Calculated properties

According to HSE06 with spin–orbit coupling, the GaSb/In$_{0.25}$Ga$_{0.75}$As$_{0.25}$Sb$_{0.75}$ heterojunction grown on GaSb(001) has an electron barrier from the first layer into the second of -0.333 eV, a hole barrier from the first layer into the second of 0.0660 eV, a calculated first layer's gap of 0.589 eV and a calculated second layer's gap of 0.323 eV.

According to a dielectric-dependent hybrid with spin–orbit coupling, the β-Al$_{0.25}$In$_{0.25}$Ga$_{1.5}$O$_3$/β-Ga$_2$O$_3$ heterojunction grown on β-In$_{0.25}$Ga$_{1.75}$O$_3$(010) has an electron barrier from the first layer into the second of -0.0345 eV, a calculated first layer's gap of 4.90 eV and a calculated second layer's gap of 4.86 eV.

At the HSE06 with spin–orbit coupling level, the AlAs/Al$_x$Ga$_{1-x}$As (x = 0.375) heterojunction grown on GaAs(110) shows an electron barrier from the first layer into the second of 0.206 eV, a hole barrier from the first layer into the second of -0.364 eV, a calculated first layer's gap of 1.97 eV and a calculated second layer's gap of 1.81 eV.

At the HSE06 with spin–orbit coupling level, Si0.5Ge0.5/Si0.75Ge0.25 on Si0.25Ge0.75(001) shows an electron barrier from the first layer into the second of -0.240 eV, a hole barrier from the first layer into the second of 0.118 eV, a calculated first layer's gap of 0.826 eV and a calculated second layer's gap of 0.704 eV.

According to HSE06 with spin–orbit coupling, the CdSe/Zn$_{0.1875}$Cd$_{0.8125}$Se$_{0.125}$Te$_{0.875}$ heterojunction grown on CdSe$_{0.875}$Te$_{0.125}$(001) has an electron barrier from the first layer into the second of 0.608 eV, a hole barrier from the first layer into the second of -0.779 eV, a calculated first layer's gap of 1.35 eV and a calculated second layer's gap of 1.18 eV.

At the a dielectric-dependent hybrid with spin–orbit coupling level, the SrZrO$_3$/SrHf$_x$Ti$_{1-x}$O$_3$ (x = 0.25) heterojunction grown on NdScO$_3$(001) (remark: this method failed a lab check: barrier for electrons) shows an electron barrier from the first layer into the second of -1.54 eV.

At the a dielectric-dependent hybrid with spin–orbit coupling level, the SrHf$_x$Sn$_{1-x}$O$_3$ (x = 0.25)/Sr$_x$Ca$_{1-x}$ZrO$_3$ (x = 0.5) heterojunction grown on Sr$_{0.5}$Ca$_{0.5}$ZrO$_3$(001) (remark: this method failed a lab check: barrier for electrons) shows an electron barrier from the first layer into the second of 0.819 eV.

At the HSE06 with spin–orbit coupling level, the Si$_{1-x}$Ge$_x$ (x = 0.34375)/Ge heterojunction grown on Ge$_{0.90625}$Sn$_{0.09375}$(001) shows an electron barrier from the first layer into the second of 0.478 eV, a hole barrier from the first layer into the second of -0.310 eV, a calculated first layer's gap of 0.337 eV and a calculated second layer's gap of 0.506 eV.

According to HSE06 with spin–orbit coupling, the In$_{0.6875}$Al$_{0.0625}$Ga$_{0.25}$As$_{0.6875}$P$_{0.3125}$/InAs$_{1-x}$P$_x$ (x = 0.1875) heterojunction grown on InP(001) has an electron barrier from the first layer into the second of -0.207 eV, a hole barrier from the first layer into the second of -0.190 eV, a calculated first layer's gap of 0.907 eV and a calculated second layer's gap of 0.511 eV.

At the HSE06 with spin–orbit coupling level, Al0.5625Ga0.4375N/In0.125Al0.875N on In0.125Al0.875N(0001) shows an electron barrier from the first layer into the second of -0.0549 eV, a calculated first layer's gap of 4.36 eV and a calculated second layer's gap of 4.40 eV.

According to a dielectric-dependent hybrid with spin–orbit coupling, the BaZrO$_3$/BaSnO$_3$ heterojunction grown on BaSnO$_3$(001) (remark: this method failed a lab check: barrier for electrons) has an electron barrier from the first layer into the second of -2.34 eV.

According to HSE06 with spin–orbit coupling, In0.4375Ga0.5625Sb/In0.25Al0.75Sb on GaSb(001) has an electron barrier from the first layer into the second of 0.564 eV, a hole barrier from the first layer into the second of 0.372 eV, a calculated first layer's gap of 0.326 eV and a calculated second layer's gap of 1.26 eV.

At the a dielectric-dependent hybrid with spin–orbit coupling level, YSc0.25In0.75O3/SrTiO3 on Sr0.5Pb0.5TiO3(001) (remark: this method failed a lab check: barrier for electrons) shows an electron barrier from the first layer into the second of -1.91 eV.

At the HSE06 with spin–orbit coupling level, the GaSb/InAs heterojunction grown on InAs(001) shows an electron barrier from the first layer into the second of -0.899 eV, a hole barrier from the first layer into the second of 0.589 eV, a calculated first layer's gap of 0.610 eV and a calculated second layer's gap of 0.300 eV. When the interface of GaSb with InAs is measured, the valence band offset is 0.5 eV (GaSb's edge is the higher). When the interface of InAs with GaSb is measured, the conduction band offset is 0.88 eV (GaSb's edge is the higher, 300 K).

At the HSE06 with spin–orbit coupling level, Al0.9375Ga0.0625As/AlAs on GaAs(001) shows an electron barrier from the first layer into the second of -0.0365 eV, a hole barrier from the first layer into the second of 0.0397 eV, a calculated first layer's gap of 1.97 eV and a calculated second layer's gap of 1.97 eV.

According to HSE06 with spin–orbit coupling, the GaAs$_{1-x}$P$_x$ (x = 0.375)/Al$_{0.5}$Ga$_{0.5}$As$_{0.625}$P$_{0.375}$ heterojunction grown on GaAs(001) has an electron barrier from the first layer into the second of -0.0267 eV, a hole barrier from the first layer into the second of 0.306 eV, a calculated first layer's gap of 1.62 eV and a calculated second layer's gap of 1.90 eV.